## Ba4SrMn2O9 (P321)
r²SCAN+U and HSE06 results
remark: signs depend on the cell's orientation
d11: 1.8 pC/N
d14: 0.1 pC/N